## B5PAs2Sb2 in Imm2, (010) surface, 5.2 Å film
DFT-PBEsol results
work function: 5.19 eV